Q: What does r2SCAN ΔSCF on r2SCAN+rVV10 geometries give for a surface Hf atom (bonded to 5 O, and to F of the adsorbate; 1.3 Å below the adsorbate-free surface's top heavy atom) beside reacted F2 (split into 2 × F (on Hf)) on amorphous HfO2 with a surface OH density of 6.7 nm⁻² (at a coverage of 0.84/nm²) (remark: its lab check passed, but had no case like this; one small patch, and a learned potential made the glass; its calibration, in a metal, may not carry over; other products may be lower; less sure for a transition metal in a compound)?
A: The Hf 4f7/2 core ionization energy (relative to the vacuum level of the surface with no adsorbate, calibrated using one experimental peak) is 21.39 eV.

Q: What does PBEsol ΔSCF on r2SCAN+rVV10 geometries give for a Hf atom (in Br2HHfS; bonded to S and 2 Br, and to 2 O of the surface) of the adsorbed product of the step O-HfBr3* + H2S → O-HfBr2(SH)* + HBr (earlier: HfBr4 binds at O-H and loses Br as HBr) on (101) surface of α-cristobalite SiO2 with a single-silanol density of 4.9 nm⁻² (at a coverage of 0.61/nm²) (remark: its lab check passed, but had no case like this; its calibration, in a metal, may not carry over; the product may have lower forms; less sure for a transition metal in a compound)?
A: The Hf 4f7/2 core ionization energy (relative to the vacuum level of the surface with no adsorbate, calibrated using one experimental peak) is 22.49 eV.

Q: What does HSE06 ΔSCF on r2SCAN+rVV10 geometries give for a Hf atom (bonded to 4 Cl, and to 2 N of the surface) of intact adsorbed HfCl4 on β-Si3N4(10-10) (4.5 NH2/nm², 4.5 NH/nm²) (at a coverage of 0.76/nm²) (remark: its lab check passed, but had no case like this; its calibration, in a metal, may not carry over; less sure for a transition metal in a compound)?
A: The Hf 4f7/2 core ionization energy (relative to the vacuum level of the surface with no adsorbate, calibrated using one experimental peak) is 21.12 eV.

Q: What does PBEsol ΔSCF on r2SCAN+rVV10 geometries give for a Hf atom (bonded to 4 Cl, and to F and O of the surface) of intact adsorbed HfCl4 on a-Al2O3 (7.2 F/nm²) (at a coverage of 0.90/nm²) (remark: its lab check passed, but had no case like this; one small patch, and a learned potential made the glass; the surface is metastable, as it has a lower form; its calibration, in a metal, may not carry over; at best metastable, as a reacted form is lower; less sure for a transition metal in a compound)?
A: The Hf 4f7/2 core ionization energy (relative to the vacuum level of the surface with no adsorbate, calibrated using one experimental peak) is 22.86 eV.

Task: estimate the PBEsol ΔSCF on r2SCAN+rVV10 geometries result for a Hf atom (in Cl3Hf; bonded to 3 Cl, and to 2 F of the surface) of reacted HfCl4 (split into Cl3FHf (with F from the slab, on F) and Cl (on Si)) on Si(111), with one F on each top Si atom (coverage 0.87 per nm²) (remark: its lab check passed, but had no case like this; an idealized termination; its calibration, in a metal, may not carry over; other products may be lower; less sure for a transition metal in a compound).
Answer: Hf 4f7/2 core ionization energy (relative to the vacuum level of the surface with no adsorbate, calibrated using one experimental peak) 23.22 eV